At the r²SCAN+U level, Fe1 Ir1 O4 in Cmmm shows a D_calc of 8.14 g cm⁻³, a formation energy ΔEcp relative to the most competing phases of -7 meV per atom and an electronic density of states at the Fermi level N(EF) of 0.10 per eV per atom. According to r2SCAN, C4 Nb1 Ti3 in Pm-3m has a D_calc of 5.66 g cm⁻³, a formation energy ΔEcp relative to the most competing phases of 2 meV per atom, a crystal binding energy relative to isolated atoms of 7.29 eV per atom and an electronic density of states at the Fermi level N(EF) of 0.23 per eV per atom. According to r2SCAN, HfMoSi in Pnma has a D_calc of 10.18 g cm⁻³, a formation energy ΔEcp relative to the most competing phases of -63 meV per atom, a crystal binding energy relative to isolated atoms of 6.29 eV per atom and an electronic density of states at the Fermi level N(EF) of 0.38 per eV per atom. At the r²SCAN+rVV10 level, Ga2GeTe in I-42d shows a D_calc of 5.38 g cm⁻³, a formation energy ΔEcp relative to the most competing phases of -15 meV per atom and a crystal binding energy relative to isolated atoms of 3.37 eV per atom.